Computed values

DFT-PBEsol predicts that Au4O3 (space group I41/amd) has a lowest ω_opt(Γ) (< 0 if imaginary) of -174.0 1/cm.
DFT-PBEsol gives Mg6ZnAl (space group Pm-3) a lowest ω_opt(Γ) (< 0 if imaginary) of 77.85 1/cm, an electron-phonon interaction constant lambda of 0.366 and a mean free path le of conduction electrons at 300 K of 11.90 nm.
PET-MAD-S 1.6 (machine-learned potential) gives tetragonal Ag2 Cd1 Ge1 Te4 (space group I-4, no. 82) a lowest ω_opt(Γ) (< 0 if imaginary) of 24.51 1/cm, an average κL at 300 K of 1.235 W/(m·K), a κL perpendicular to c at 300 K of 1.225 W/(m·K), a lattice thermal conductivity κL along c at 300 K of 1.255 W/(m·K) and a κl,avg (300 K, no isotope scattering) of 1.243 W/(m·K).
vdW-DF3-opt2 predicts that rhombohedral Nb1 O6 Pb2 Sc1 (space group R-3, no. 148) has a lowest ω_opt(Γ) (< 0 if imaginary) of -62.44 1/cm.
DFT-PBEsol gives tetragonal C1 Ga2 Mn2 Y1 (space group P4/mmm, no. 123) (-2% uniaxial strain along [100]) a lowest ω_opt(Γ) (< 0 if imaginary) of 137.6 1/cm.
PET-MAD-S 1.6 (machine-learned potential) predicts that orthorhombic Hf1 Zn5 (space group Cmmm, no. 65) has a lowest ω_opt(Γ) (< 0 if imaginary) of 84.86 1/cm.
DFT-PBEsol predicts that Be3ZnTe4 (space group P-43m) has a lowest ω_opt(Γ) (< 0 if imaginary) of 75.45 1/cm.
DFT-HSE06 predicts that rhombohedral Cu1 Ir1 Sr1 Zn1 (space group R3m, no. 160) (-0.5% uniaxial strain along [1-100]) has a lowest ω_opt(Γ) (< 0 if imaginary) of 65.80 1/cm.